First-principles data

With PBEsol, we obtain for a 2D form of In2GaTe3 (indium gallium telluride) a mean nearest-neighbour distance of 2.691 Å, a thickness excluding van der Waals radii of 5.754 Å, a unit-cell parameter a of 4.201 Å, a b-axis lattice constant of 21.83 Å and an average nearest-neighbor distance at the 3-coordinate Te site of 2.781 Å.

Calculations on GeSi13 (space group #160) ((0001) plane strained biaxially by +3.6%, remaining dimensions unchanged) with PBEsol yield a mean nearest-neighbour distance of 2.384 Å, a shortest Ge–X distance (X in the first shell) of 2.430 Å and a maximum distance from Ge to its first-shell neighbors of 2.439 Å.

With PBEsol, we obtain for La2Sb (lanthanum antimonide) (space group #139) (keeping the Ca2Sb lattice) a mean nearest-neighbour distance of 3.176 Å and an average first-shell bond length around the La site of 3.469 Å.

Calculations on Y3Sc2InN6 (yttrium scandium indium nitride) (space group #6) (+3.6% shear, axes [100] and [010]) with PBEsol yield a mean nearest-neighbour distance of 2.279 Å, a shortest Sc–X distance (X in the first shell) of 2.232 Å and a maximum distance from Sc to its first-shell neighbors of 2.378 Å.

Calculations on KBSi2O6 (space group P212121) (+3% uniaxial strain along [001], other dimensions held) with r2SCAN yield a mean nearest-neighbour distance of 1.657 Å, a shortest K–X distance (X in the first shell) of 2.723 Å and a maximum distance from K to its first-shell neighbors of 2.723 Å.

With PBEsol, we obtain for VW3CN3 (space group #156) (keeping the NbW3CN3 lattice) a mean nearest-neighbour distance of 2.183 Å and an average nearest-neighbor distance at the 6-coordinate V site of 2.170 Å.

With PBE, we obtain for the Pd-Ag-Cu-Ga compound Pd2Ag3Cu2Ga (space group #47) (keeping the Ni2Ag3Cu2Ga lattice) a mean nearest-neighbour distance of 2.627 Å and an average nearest-neighbor distance at the 12-coordinate Pd site of 2.722 Å.

Calculations on SbNb2AsO10 (space group #6) (keeping the SbNb2VO10 lattice) with r2SCAN yield a mean nearest-neighbour distance of 1.874 Å and an average nearest-neighbor distance at the 6-coordinate As site of 1.897 Å.

With r2SCAN, we obtain for ZrHfSiGe (space group #25) (keeping the ZrTiSiGe lattice) a mean nearest-neighbour distance of 2.667 Å and an average nearest-neighbor distance at the 12-coordinate Hf site of 2.922 Å.

Calculations on ScGaO3 (scandium gallium oxide) (space group #8) (keeping the ScAlO3 lattice) with r2SCAN yield a mean nearest-neighbour distance of 1.920 Å and an average first-shell bond length around the Ga site of 1.946 Å.

Calculations on the In-Cu compound In2Cu (space group #225) (+1.6% [001] uniaxial strain, lateral dimensions fixed) with PBEsol yield a mean nearest-neighbour distance of 2.726 Å, a shortest In–X distance (X in the first shell) of 2.726 Å and a maximum distance from In to its first-shell neighbors of 2.726 Å.

With PBE+D3(BJ), we obtain for 2H-WSSe (space group #186) ((0001) plane strained biaxially by +2%, remaining dimensions unchanged) a mean nearest-neighbour distance of 2.466 Å, a shortest S–X distance (X in the first shell) of 2.427 Å and a maximum distance from S to its first-shell neighbors of 2.427 Å.

With PBE, we obtain for a 2D form of MoReS4 (molybdenum rhenium sulfide) a mean nearest-neighbour distance of 2.397 Å, a thickness excluding van der Waals radii of 3.267 Å, a unit-cell parameter a of 3.142 Å, a b-axis lattice constant of 5.563 Å and an average nearest-neighbor distance at the 3-coordinate S site of 2.415 Å.

With PBEsol, we obtain for HfTiS2Se2 (space group C2) (on the lattice of HfSnS2Se2) a mean nearest-neighbour distance of 2.324 Å and an average nearest-neighbor distance at the 4-coordinate Ti site of 2.325 Å.

Calculations on a 2D form of HfSe2 (hafnium(IV) selenide) (isotropic in-plane strain of +4%) with PBEsol yield a mean nearest-neighbour distance of 2.686 Å, a thickness excluding van der Waals radii of 3.005 Å, a shortest Se–X distance (X in the first shell) of 2.686 Å and a maximum distance from Se to its first-shell neighbors of 2.686 Å.

Calculations on Sn3Si5 (space group Pm) (on the lattice of Ge3Si5) with r2SCAN yield a mean nearest-neighbour distance of 2.304 Å and an average nearest-neighbor distance at the 4-coordinate Sn site of 2.477 Å.